Simulation summary

crystal, case, method, remark, result
(2×1) Si(001) with H termination everywhere else, "band of the antisymmetric Ge-H stretch of GeH3 bonded to Ge (4 modes per cell) at the reacting site after the step Ge2H6(g) → GeH3* + GeH3* (at neighbouring atoms of two dimers in one row (bare Ge and bare Ge)), cell covering 2.4 square nanometres", r²SCAN+rVV10, the product may have lower forms, average length of the bonds undergoing the stretching vibration 1.529 angstrom; axial component of the bond's Cartesian interatomic force constant 15.7 eV/Å²
"SiO₂(101) (α-cristobalite, 4.9 single silanols/nm²)", "band of the O-H stretch of weakly hydrogen-bonded OH bonded to Hf and Si (one mode per cell) at the reacting site after the step Hf-O-H* + ZrCl4 → Hf-O-ZrCl3* + HCl (earlier: HfCl4 binds at O-H and loses Cl as HCl, then H2O replaces the grafted group's Cl with OH, releasing HCl (three times)), cell covering 1.6 square nanometres", rev-vdW-DF2, the product may have lower forms, average length of the bonds undergoing the stretching vibration 0.989 angstrom